Simulation summary

[HSE06] tetragonal CsSrH₂F (space group P4/mmm, tetragonal) (remark: doubtful: it includes the strain energy of another functional's geometry): heat of formation = -1.45 eV atom⁻¹
[HSE06] tetragonal HfZnAl₂ (space group I4/mmm, tetragonal) (remark: doubtful: it includes the strain energy of another functional's geometry): heat of formation = -0.24 eV atom⁻¹
[PBEsol] hexagonal WZrGe₂ (space group P-6m2, hexagonal): heat of formation = -0.19 eV atom⁻¹
[PBEsol] orthorhombic NiAuIn (space group Imma, orthorhombic): heat of formation = -0.14 eV atom⁻¹
[r2SCAN+D3(BJ)] rhombohedral Bi₃AsSe₆ (space group R3m, rhombohedral): heat of formation = -0.33 eV atom⁻¹
[LDA] tetragonal Cd₃SnS₄ (space group I-42m, tetragonal) (remark: doubtful: it includes the strain energy of another functional's geometry): heat of formation = -0.51 eV atom⁻¹
[PBEsol] BaIr2Ni (space group R3m): heat of formation = -0.08 eV atom⁻¹
[PET-OMat-S (machine-learned potential)] monoclinic Pd₂AuCu₂ (space group C2/m, monoclinic): heat of formation = -0.11 eV atom⁻¹
[MACE-MPA-0 (machine-learned potential)] GdSc5TeO12 (space group P1): heat of formation = -3.20 eV atom⁻¹
[vdW-DF-C09] tetragonal RhCu₂Al₃ (space group P4/mmm, tetragonal): heat of formation = -0.48 eV atom⁻¹
[r²SCAN] monoclinic ordered W₀.₅Mo₀.₅GeSi (space group Cm, monoclinic): heat of formation = -0.17 eV atom⁻¹
[PET-OMAD-S (machine-learned potential)] monoclinic Ga₄N₃P (space group Cm, monoclinic): heat of formation = -0.36 eV atom⁻¹
[HSE06+D3(BJ)] InGaBi2S2 (space group Cm): heat of formation = -0.44 eV atom⁻¹
[r²SCAN] hexagonal zirconium monotelluride (ZrTe) (space group P-6m2, hexagonal): heat of formation = -1.05 eV atom⁻¹
[r²SCAN] RbCs3KF5 (space group Cm): heat of formation = -2.86 eV atom⁻¹
[PBEsol] Rb4K4Se3S (space group Pm): heat of formation = -1.07 eV atom⁻¹
[PBEsol] InGa3AsSb3 (space group R3m): heat of formation = -0.11 eV atom⁻¹
[vdW-DF-cx] hexagonal Mg₆RuIn₂ (space group P-62m, hexagonal): heat of formation = -0.05 eV atom⁻¹
[PET-OMAD-S (machine-learned potential)] LuCuSn (space group P63mc): heat of formation = -0.58 eV atom⁻¹
[LDA] cubic PdAg₃N (space group Pm-3m, cubic): heat of formation = 0.42 eV atom⁻¹
[r²SCAN] monoclinic Cd₂MgHg₂ZnS₆ (space group Cm, monoclinic): heat of formation = -0.78 eV atom⁻¹
[MACE-MPA-0 (machine-learned potential)] trigonal Ta₂TiCo₉ (space group P-3m1, trigonal): heat of formation = -0.25 eV atom⁻¹
[LAK] hexagonal Na₆AgAuO₂ (space group P-6m2, hexagonal) (remark: doubtful: it includes the strain energy of another functional's geometry): heat of formation = -0.83 eV atom⁻¹
[r2SCAN+D3(BJ)] CuBS2 (space group I-42d): heat of formation = -0.52 eV atom⁻¹